| crystal | symmetry | method | remark | result |
|---|---|---|---|---|
| C$_{6}$H$_{6}$N$_{4}$ | No. 14 | r2SCAN+rVV10 | - | bulk elastic modulus 17 GPa |
| BaInAl | No. 12 | r²SCAN | - | nearest-neighbour spacing d(Al–Al) 2.75 Å; shortest In–Al distance 2.96 Å; shortest Ba–In distance 3.46 Å |
| Ca₄AsBr₅ | C2/m, no. 12 | r2SCAN+rVV10 | - | second-order elastic constant C$_{46}$ -2.0 GPa |
| KAm$_{2}$NbO$_{6}$ | No. 12 | r²SCAN | - | electron DOS effective mass 5.9 mₑ; conduction-band effective DOS at 300 K 3.6e+20 cm^-3; ΔE to next CB (same spin) 0.05 eV; hole eff. mass 13 mₑ; m*$_{DOS}$,h 12 mₑ; effective density of states in the valence band at 300 K 1e+21 cm^-3 |
| Cu$_{4}$SeS$_{3}$ | No. 31 | r²SCAN | - | shortest Cu–S distance 2.23 Å; shortest Cu–Se distance 2.36 Å |
| Ni$_{3}$InSn$_{5}$ | No. 191 | r²SCAN | - | ρλ along the worst axis 13.1 ×10⁻¹⁶ Ω m² |
| K$_{2}$GeP$_{2}$ | No. 72 | r2SCAN+rVV10 | - | mean net atomic charge of K from Bader analysis 0.78 e; mean net atomic charge of Ge from Bader analysis 0.67 e; mean net atomic charge of P from Bader analysis -1.12 e |
| PuCl3 | P63/m | r2SCAN shifted to the HSE06 gap | - | RI at 589 nm (polarization ⊥ c) 1.90; RI at 589 nm (along c) 1.97 |
| Hf$_{3}$Zn$_{4}$Al$_{2}$ | No. 12 | r²SCAN | - | nearest-neighbour spacing d(Zn–Zn) 2.46 Å; shortest Zn–Al distance 2.49 Å; shortest Hf–Zn distance 2.89 Å |
| RhPdCuGa | F-43m | r²SCAN | metallic, and in good metals electrons carry most of the heat | ratio of bulk to shear moduli (K/G) 2.60; P-wave velocity V$_{P}$ 5.28 km/s; shear sound velocity 2.66 km/s; average sound velocity 2.99 km/s; Debye characteristic temperature 375 K; minimal lattice thermal conductivity (k$_{min}$) 1.1 W m-1 K-1 |
| Ba$_{2}$Co$_{2}$PaO$_{6}$ | No. 166 | r2SCAN+U | - | E_above_hull 159 meV per atom; volumetric mass density 6.48 g/cm3; ΔH$_{f}$ (incl. SOC) -2.627 eV/atom |
| La4MgZn2Al | R-3m | r²SCAN | - | ΔH$_{f}$ -0.27 eV/atom |
| Tl$_{2}$NbO$_{3}$F | No. 107 | HSE06 | - | computed E$_{g}$ (direct) 3.47 eV; computed SOC-corrected band gap 2.78 eV; computed lowest direct bandgap including spin-orbit interaction 3.45 eV |
| PbBi$_{2}$O$_{6}$ | No. 136 | r²SCAN | - | real dielectric function ε$_{1}$(633 nm) 3.1; dielectric loss factor ε″ at 633 nm wavelength 2.5 |
| AgCu$_{2}$F$_{6}$ | No. 14 | r2SCAN+U | - | n(Ag 4d) per atom summed over filled states 9.3; normalized first moment of the occupied Ag 4d projected density of states about the VBM -2.20 eV; n(Cu 3d) per atom summed over filled states 9.1; normalized first moment of the occupied Cu 3d projected density of states about the VBM -3.01 eV; n(F 2p) per atom summed over filled states 5.7; normalized first moment of the occupied F 2p projected density of states about the VBM -3.31 eV |
| Rb$_{2}$NpI$_{4}$Cl$_{2}$ | No. 12 | r2SCAN+rVV10 | - | electron DOS effective mass 11 mₑ; conduction-band effective DOS at 300 K 8.9e+20 cm^-3; ΔE to next CB (same spin) 0.00 eV; hole eff. mass 1.6 mₑ; m*$_{DOS}$,h 1.6 mₑ; effective density of states in the valence band at 300 K 5.1e+19 cm^-3 |